RPBE//rev-vdW-DF2 gives the reaction Rh(EtCp)(cod)* → Rh(cyclo[CCH2CH2CHCHCH2CH2CH])(EtCp)* + H* on Rh(211) precovered with 7.9 O per nm² (1.78 nm² cell, cod: 1,5-cyclooctadiene) (remark: the layer rearranges into a higher form than its reference, and a lower one may exist) an apparent activation energy relative to the gas-phase reactant of 2.40 eV.

r2SCAN+rVV10//rev-vdW-DF2 gives SiHI3* dissociation to SiHI2* + I* over Si-terminated HfSi(210) (lattice constants b < c < a) (remark: the same calculation in rev-vdW-DF2 missed its lab check; it probably has a faster way to split; further bonds break past the saddle) an apparent activation energy relative to the gas-phase reactant of -2.43 eV.

r2SCAN+rVV10//rev-vdW-DF2 predicts that HCHO(ads) → CH2(ads) + O(ads) on Ru(0001) at a PF3 precoverage of 2.9 nm⁻² (1.02 nm² cell) (remark: the same calculation in rev-vdW-DF2 missed its lab check on clean surfaces' barriers; any barrier to entering the layer is left out) has an apparent activation energy relative to the gas-phase reactant of -0.71 eV.

RPBE//rev-vdW-DF2 predicts that the reaction Pt(CH3)3(Cp)* → Pt(CH2)(CH3)2(Cp)* + H* on Si-terminated PtSi(011) (axes b < a < c) precovered with 2.5 H per nm² (1.58 nm² cell) (remark: any barrier to entering the layer is left out) has an apparent activation energy relative to the gas-phase reactant of 1.43 eV.

RPBE//rev-vdW-DF2 gives SiH3N(CH3)2* → N(CH3)2* + SiH3* on tetragonal MoSi2(112) (Si-terminated) with 14.5 F/nm² preadsorbed (1.24 nm² cell) (remark: the layer has a lower arrangement that the search missed; the barrier may be too high, as the path starts above the reactants' lowest state; the surface itself rearranges; the layer rearranges into a higher form than its reference, and a lower one may exist; may include a further rebuilding of the surface) an apparent activation energy relative to the gas-phase reactant of 4.07 eV and a TS energy shift, covered minus clean surface, gas-referenced of 3.88 eV.

r2SCAN+rVV10//rev-vdW-DF2 gives HF* → F* + H* on Si-terminated Mo3Si(110) with 17.7 F/nm² preadsorbed (1.35 nm² cell) (remark: the same calculation in rev-vdW-DF2 missed its lab check on clean surfaces' barriers; the barrier may be too high, as the path starts above the reactants' lowest state; the surface itself rearranges; the layer rearranges into a higher form than its reference, and a lower one may exist) an apparent activation energy relative to the gas-phase reactant of 1.73 eV and a TS energy shift, covered minus clean surface, gas-referenced of 1.64 eV.

rev-vdW-DF2 gives the elementary step CH3OH(ad) → CH3O(ad) + H(ad) on acac-modified Mo(110) (ligand density 2.3 nm⁻²) (1.75 nm² cell, acac: acetylacetonate) (remark: this method missed its lab check on clean surfaces' barriers; the layer has a lower arrangement that the search missed; the barrier may be too high, as the path starts above the reactants' lowest state; any barrier to entering the layer is left out) an apparent activation energy relative to the gas-phase reactant of -0.30 eV.

RPBE//rev-vdW-DF2 predicts that the reaction SiHCl3* → SiCl3* + H* on Ru/Si-terminated CsCl-type RuSi(110) precovered with 12.3 O per nm² (0.97 nm² cell) (remark: the layer has a lower arrangement that the search missed; the barrier may be too high, as the path starts above the reactants' lowest state; the surface itself rearranges; counts from the reactant's rearranged layer; the top may be too high, as its layer is in a higher form than the reactant's; the search may have missed a lower arrangement of the layer; may include a further rebuilding of the surface) has an apparent activation energy relative to the gas-phase reactant of 2.48 eV.

r2SCAN+rVV10//rev-vdW-DF2 predicts that *IrF6 → *IrF5 + *F on Ir(211) predosed with aluminum to 3.7 atoms nm⁻² (1.09 nm² cell) (remark: the same calculation in rev-vdW-DF2 missed its lab check on clean surfaces' barriers; the surface itself rearranges) has an apparent activation energy relative to the gas-phase reactant of -6.18 eV.

RPBE//rev-vdW-DF2 gives the reaction Ti(CH3CH(CH3)O)4* → Ti(CH3CH(CH3)O)3(CH3C(CH3)O)* + H* on Si-terminated C54-TiSi2(111) precovered with 2.8 CH3CH(CH3)O per nm² (1.82 nm² cell) (remark: the surface itself rearranges; the search may have missed a lower arrangement of the layer) an apparent activation energy relative to the gas-phase reactant of 2.79 eV.

optB88-vdW//rev-vdW-DF2 predicts that the formation of SiHI2* and H* from SiH2I2* on the Co/Si-terminated CoSi(100) slab with Co preadsorbed at an areal density of 20.5 nm⁻² (1.17 nm² cell) (remark: the same calculation in rev-vdW-DF2 missed its lab check on clean surfaces' barriers; the saddle is mainly another motion than the bond's breaking; further bonds break past the saddle) has an apparent activation energy relative to the gas-phase reactant of -1.36 eV.

optB88-vdW//rev-vdW-DF2 predicts that the reaction NiCp(NO)* → Ni(cyclo[CCHCHCHCH])(NO)* + H* on Al/Ni-terminated NiAl(110) precovered with 3.0 (Cp) per nm² (1.64 nm² cell) (remark: the same calculation in rev-vdW-DF2 missed its lab check on clean surfaces' barriers; any barrier to entering the layer is left out) has an apparent activation energy relative to the gas-phase reactant of -0.02 eV.

rev-vdW-DF2 predicts that the reaction HCl* → Cl* + H* on Si-terminated MnP-type RhSi(011) (axes b < a < c) precovered with 8.8 Cl per nm² (1.58 nm² cell) (remark: this method missed its lab check on clean surfaces' barriers; the saddle has no imaginary mode on a rigid slab; any barrier to entering the layer is left out) has an apparent activation energy relative to the gas-phase reactant of 0.23 eV.

RPBE//rev-vdW-DF2 predicts that the reaction RuCl4* → RuCl3* + Cl* on Al-terminated RuAl(100) precovered with 2.8 CH3CH(CH2)CH3 per nm² (1.07 nm² cell) has an apparent activation energy relative to the gas-phase reactant of -2.86 eV and a TS energy shift, covered minus clean surface, gas-referenced of 2.17 eV.

optB88-vdW//rev-vdW-DF2 predicts that the reaction Cu(dmap)2* → Cu(dmap)* + dmap* on Al-terminated θ-CuAl2(001) precovered with 16.4 H per nm² (1.83 nm² cell, dmap: 1-dimethylamino-2-propoxide) (remark: the same calculation in rev-vdW-DF2 missed its lab check on clean surfaces' barriers; the surface itself rearranges; the layer rearranges into a higher form than its reference, and a lower one may exist; may include a further rebuilding of the surface; the top lies below the separated reactants or products) has an apparent activation energy relative to the gas-phase reactant of -3.71 eV.

rev-vdW-DF2 predicts that the elementary step SiI3OC(CH3)(CHC(CH3)(O))(ads) → SiI2OC(CH3)(CHC(CH3)(O))(ads) + I(ads) on NiSi(010) with Ni/Si termination, indexed with axes b < a < c (remark: this method missed its lab check; the barrier may be too low, as DFT didn't follow the whole path; it probably has a faster way to split) has an apparent activation energy relative to the gas-phase reactant of -2.57 eV.

r2SCAN+rVV10//rev-vdW-DF2 predicts that the elementary step NbCl5* → NbCl4* + Cl* on NbSi2(10-12) (Si termination) with CH3 pre-adsorbed at 6.5 per nm² (1.53 nm² cell) (remark: the same calculation in rev-vdW-DF2 missed its lab check on clean surfaces' barriers; the surface itself rearranges; the layer rearranges into a higher form than its reference, and a lower one may exist; may include a further rebuilding of the surface; getting through the layer probably has a higher barrier) has an apparent activation energy relative to the gas-phase reactant of 0.06 eV.

r2SCAN+rVV10//rev-vdW-DF2 gives Al(CH3)2Cl(ad) → Al(CH3)2(ad) + Cl(ad) on Al/Co-terminated CoAl(110) precovered with CH3 at 6.6 × 10¹⁴ cm⁻² (0.91 nm² cell) (remark: the same calculation in rev-vdW-DF2 missed its lab check on clean surfaces' barriers; the barrier may be too high, as the path starts above the reactants' lowest state; the saddle has no imaginary mode on a rigid slab; the layer rearranges into a higher form than its reference, and a lower one may exist; any barrier to entering the layer is left out; the slab's lower magnetic state isn't used) an apparent activation energy relative to the gas-phase reactant of 0.08 eV.

rev-vdW-DF2 predicts that the CoCl2* → CoCl* + Cl* step on CoSi2(111) with Si termination and 9.0 Cl per nm² preadsorbed (1.12 nm² cell) (remark: this method missed its lab check on clean surfaces' barriers; the saddle has no imaginary mode on a rigid slab; the surface itself rearranges; the layer rearranges into a higher form than its reference, and a lower one may exist; may include a further rebuilding of the surface; any barrier to entering the layer is left out; the saddle is mainly another motion than the bond's breaking) has an apparent activation energy relative to the gas-phase reactant of -0.39 eV.

rev-vdW-DF2 predicts that TaCl5* → TaCl4* + Cl* on Si-terminated TaSi2(10-12) with 11.8 Si/nm² preadsorbed (1.53 nm² cell) (remark: this method missed its lab check on clean surfaces' barriers) has an apparent activation energy relative to the gas-phase reactant of -1.21 eV and a TS energy shift, covered minus clean surface, gas-referenced of 0.32 eV.

r2SCAN+rVV10//rev-vdW-DF2 gives the reaction WOCl4* → WOCl3* + Cl* on Si-terminated tetragonal WSi2(112) precovered with 6.4 Cl per nm² (1.24 nm² cell) (remark: the same calculation in rev-vdW-DF2 missed its lab check on clean surfaces' barriers; the layer has a lower arrangement that the search missed; the surface itself rearranges; may include a further rebuilding of the surface; any barrier to entering the layer is left out; only an estimate, as no saddle converged) an apparent activation energy relative to the gas-phase reactant of 0.16 eV.